{"formula": "inverse spinel Zn2SnO4", "sg": "P4_122", "case": "Cu(Sn) defect", "xc": "DD-RSH-CAM", "remark": "this charge state isn't settled", "distance from the Cu atom to its nearest neighbour, O (charge +1) [Å]": 1.95, "displacement of the Cu atom from the lattice site (charge +1) [Å]": 0.12, "distance from the Cu atom to its nearest neighbour, O (charge 0) [Å]": 1.94, "displacement of the Cu atom from the lattice site (charge 0) [Å]": 0.09, "distance from the Cu atom to its nearest neighbour, O (charge -1) [Å]": 1.94, "displacement of the Cu atom from the lattice site (charge -1) [Å]": 0.02}
{"formula": "HfZrO4", "sg": "Cmmm", "case": "Cu on Hf's site", "xc": "HSE06", "remark": "this charge state isn't settled", "distance from the Cu atom to its nearest neighbour, O (charge +2) [Å]": 1.86, "displacement of the Cu atom from the lattice site (charge +2) [Å]": 0.36, "distance from the Cu atom to its nearest neighbour, O (charge -1) [Å]": 2.04, "displacement of the Cu atom from the lattice site (charge -1) [Å]": 0.00, "distance from the Cu atom to its nearest neighbour, O (charge -2) [Å]": 2.06, "displacement of the Cu atom from the lattice site (charge -2) [Å]": 0.01}